crystal	symmetry	case	theory	²⁷Al quadrupolar coupling constant [MHz]	Voronoi spin population of the atom [electrons]
wurtzite AlN	P63mc	Co on Al's site, charge +1, spin 5/2, about C3v symmetry, nucleus: Al with 4 N at 1.88 to 1.92 Å, 3.13 Å from the atom with the most spin, mean of 6 alike	r²SCAN on HSE06 geometries	3.70	0.013